First-principles data

We ran r2SCAN+U on VCrMgO4 (P4_122) (element: Li) and found that its maximum lattice strain upon complete lithium intercalation is 0.9 %, its mean potential for lithium intercalation is 1.33 V and its Li intercalation capacity is 135 mAh/g.
When Ti3Na2O6 (C2/m) (element: Li) is calculated with r²SCAN, the maximum lattice strain upon complete lithium intercalation is 4.0 %, the mean potential for lithium intercalation is 1.06 V and the Li intercalation capacity is 92 mAh/g.